Simulation summary

orthorhombic Ga$_{2}$Al$_{2}$P$_{3}$As (space group Amm2, No. 38), +2.4% [010] uniaxial strain / GFN1-xTB (tight binding) / E(ε) − E(0) 3.484 meV per atom / uniaxial stress (tension positive) 2.123 GPa
wurtzite boron arsenide, (0001) in-plane biaxial strain of +1% / CHGNet 0.3.0 (machine-learned potential) / E(ε) − E(0) 1.682 meV per atom / average of the two in-plane principal stresses (tension taken as positive) 1.602 GPa
trigonal Cr$_{2}$MnSb$_{3}$ (space group P$\bar{3}$m1, No. 164), (0001) in-plane biaxial strain of +0.5% / SevenNet-l3i5 (machine-learned potential) / E(ε) − E(0) 0.298 meV per atom / average of the two in-plane principal stresses (tension taken as positive) 0.495 GPa
tetragonal BaSr$_{2}$Ge$_{3}$O$_{9}$ (space group P4/mmm, No. 123), (110) in-plane biaxial strain of +4.5% / PET-OMAD-S (machine-learned potential) / E(ε) − E(0) 50.28 meV per atom / average of the two in-plane principal stresses (tension taken as positive) 14.30 GPa
Hf$_{2}$S$_{2}$SeTe, freestanding sheet, both in-plane lattice constants changed by +1.2% / DFT (PBE) / E(ε) − E(0) 2.694 meV per atom / average in-plane stress (tensile positive) 0.948 N/m
orthorhombic GaB$_{5}$As$_{6}$ (space group Pmm2, No. 25), uniaxial ε_[001] = -3%, ε$_{⊥}$ = 0 / DFT-LDA / E(ε) − E(0) 10.17 meV per atom / uniaxial stress (tension positive) -7.536 GPa
orthorhombic ordered InTe$_{0.75}$S$_{0.25}$ (space group Cmmm, No. 65), (001) in-plane biaxial strain of -0.8% / PET-MAD-S 1.6 (machine-learned potential) / E(ε) − E(0) 0.692 meV per atom / average of the two in-plane principal stresses (tension taken as positive) -0.433 GPa
zinc-blende CuCl (space group F-43m), +0.75% biaxial strain in the (110) plane / CHGNet 0.3.0+D3(BJ) (machine-learned potential) / E(ε) − E(0) 0.645 meV per atom / average of the two in-plane principal stresses (tension taken as positive) 0.641 GPa
orthorhombic ZrTe$_{5}$ (zirconium pentatelluride) (space group Cmcm, No. 63), uniaxial ε_[100] = +3%, ε$_{⊥}$ = 0 / PBE+D3(BJ) / E(ε) − E(0) 7.017 meV per atom / uniaxial stress (tension positive) 2.229 GPa
SnSi3 (space group P-3m1), -1.5% biaxial strain in the (10-10) plane, other dimensions held / GFN1-xTB (tight binding) / E(ε) − E(0) 6.303 meV per atom / average of the two in-plane principal stresses (tension taken as positive) -2.894 GPa
orthorhombic BaCo$_{2}$CN (space group Fmmm, No. 69), (001) in-plane biaxial strain of -3% / MACE-MPA-0 (machine-learned potential) / E(ε) − E(0) 32.10 meV per atom / average of the two in-plane principal stresses (tension taken as positive) -10.66 GPa
orthorhombic Nb$_{3}$Mo$_{3}$AgAl (space group Pmm2, No. 25), -1.2% [010] uniaxial strain / PET-OMat-S (machine-learned potential) / E(ε) − E(0) 1.619 meV per atom / uniaxial stress (tension positive) -2.564 GPa
thortveitite-type indium germanate, (010) in-plane biaxial strain of +3.6% / PET-MAD-S 1.6 (machine-learned potential) / E(ε) − E(0) 21.78 meV per atom / average of the two in-plane principal stresses (tension taken as positive) 7.498 GPa
orthorhombic BaSrTi$_{2}$O$_{6}$ (BST50) (space group Amm2, No. 38), (001) in-plane biaxial strain of +3% / DFT-LDA / E(ε) − E(0) 24.54 meV per atom / average of the two in-plane principal stresses (tension taken as positive) 10.46 GPa
orthorhombic ordered Mo$_{0.75}$W$_{0.25}$S$_{2}$ (space group Imm2, No. 44), (010) in-plane biaxial strain of -1% / PET-OMat-S+D3(BJ) (machine-learned potential) / E(ε) − E(0) 2.937 meV per atom / average of the two in-plane principal stresses (tension taken as positive) -2.718 GPa
GeSi9 (space group I-4), -2.4% biaxial strain in the (001) plane, other dimensions held / GFN1-xTB (tight binding) / E(ε) − E(0) 16.15 meV per atom / average of the two in-plane principal stresses (tension taken as positive) -5.192 GPa